DFT results

r2SCAN meta-GGA run on ThRh2 [P63/mmc] finished: imaginary dielectric function ε_2 (interband only) at 3 eV = 20, imaginary dielectric function ε_2 (interband only) at 5 eV = 14
r2SCAN meta-GGA run on Ti₄SnC₃ [P6₃/mmc] finished: imaginary dielectric function ε_2 (interband only) at 0.5 eV = 28, imaginary dielectric function ε_2 (interband only) at 0.75 eV = 37, imaginary dielectric function ε_2 (interband only) at 1 eV = 33, imaginary dielectric function ε_2 (interband only) at 1.25 eV = 27, imaginary dielectric function ε_2 (interband only) at 1.5 eV = 22, imaginary dielectric function ε_2 (interband only) at 2 eV = 24
r2SCAN meta-GGA run on Y₄Ni₃Si [Pmm2] finished: imaginary dielectric function ε_2 (interband only) at 3 eV = 10, imaginary dielectric function ε_2 (interband only) at 5 eV = 5.9
r2SCAN meta-GGA run on Sc₃RuPt₂Ge₃ [Amm2] finished: imaginary dielectric function ε_2 (interband only) at 3 eV = 15, imaginary dielectric function ε_2 (interband only) at 5 eV = 10
r²SCAN+rVV10 run on SrGa₂Sb₂ [R3̄m] finished: imaginary dielectric function ε_2 (interband only) at 0.5 eV = 1.2, imaginary dielectric function ε_2 (interband only) at 0.75 eV = 1.7, imaginary dielectric function ε_2 (interband only) at 1 eV = 2.2, imaginary dielectric function ε_2 (interband only) at 1.25 eV = 3.0, imaginary dielectric function ε_2 (interband only) at 1.5 eV = 5.1, imaginary dielectric function ε_2 (interband only) at 2 eV = 11
r2SCAN meta-GGA run on YCuIn [P6̄2m] finished: imaginary dielectric function ε_2 (interband only) at 0.5 eV = 24, imaginary dielectric function ε_2 (interband only) at 0.75 eV = 44, imaginary dielectric function ε_2 (interband only) at 1 eV = 35, imaginary dielectric function ε_2 (interband only) at 1.25 eV = 31, imaginary dielectric function ε_2 (interband only) at 1.5 eV = 28, imaginary dielectric function ε_2 (interband only) at 2 eV = 17
r2SCAN meta-GGA run on IrPd2Pt [P4mm] finished: imaginary dielectric function ε_2 (interband only) at 3 eV = 12, imaginary dielectric function ε_2 (interband only) at 5 eV = 4.6
r2SCAN meta-GGA run on Nb₃SiC [Cmcm] finished: imaginary dielectric function ε_2 (interband only) at 3 eV = 14, imaginary dielectric function ε_2 (interband only) at 5 eV = 10
r2SCAN meta-GGA run on In₃Sn [C2/m] finished: imaginary dielectric function ε_2 (interband only) at 0.5 eV = 145, imaginary dielectric function ε_2 (interband only) at 0.75 eV = 84, imaginary dielectric function ε_2 (interband only) at 1 eV = 48, imaginary dielectric function ε_2 (interband only) at 1.25 eV = 36, imaginary dielectric function ε_2 (interband only) at 1.5 eV = 36, imaginary dielectric function ε_2 (interband only) at 2 eV = 18
r2SCAN meta-GGA run on La2ZnIn [P4/mmm] finished: imaginary dielectric function ε_2 (interband only) at 0.5 eV = 28, imaginary dielectric function ε_2 (interband only) at 0.75 eV = 29, imaginary dielectric function ε_2 (interband only) at 1 eV = 36, imaginary dielectric function ε_2 (interband only) at 1.25 eV = 38, imaginary dielectric function ε_2 (interband only) at 1.5 eV = 30, imaginary dielectric function ε_2 (interband only) at 2 eV = 23
r2SCAN meta-GGA run on Yb(NH2)2 [I41/amd] finished: imaginary dielectric function ε_2 (interband only) at 3 eV = 1.2, imaginary dielectric function ε_2 (interband only) at 5 eV = 0.79
r2SCAN meta-GGA run on Sc₃S [Cmcm] finished: imaginary dielectric function ε_2 (interband only) at 3 eV = 8.8, imaginary dielectric function ε_2 (interband only) at 5 eV = 7.1
r2SCAN meta-GGA run on Pd₇Pt₂Ga₂ [Imm2] finished: imaginary dielectric function ε_2 (interband only) at 3 eV = 12, imaginary dielectric function ε_2 (interband only) at 5 eV = 5.1
r²SCAN+rVV10 run on LaY₂ScSb₄ [P2/m] finished: imaginary dielectric function ε_2 (interband only) at 3 eV = 12, imaginary dielectric function ε_2 (interband only) at 5 eV = 9.5
r2SCAN meta-GGA run on Ta₁₀W [C2/m] finished: imaginary dielectric function ε_2 (interband only) at 3 eV = 16, imaginary dielectric function ε_2 (interband only) at 5 eV = 15
r2SCAN meta-GGA run on LaTiPt₂Cu [I4̄m2] finished: imaginary dielectric function ε_2 (interband only) at 0.5 eV = 87, imaginary dielectric function ε_2 (interband only) at 0.75 eV = 51, imaginary dielectric function ε_2 (interband only) at 1 eV = 31, imaginary dielectric function ε_2 (interband only) at 1.25 eV = 23, imaginary dielectric function ε_2 (interband only) at 1.5 eV = 20, imaginary dielectric function ε_2 (interband only) at 2 eV = 18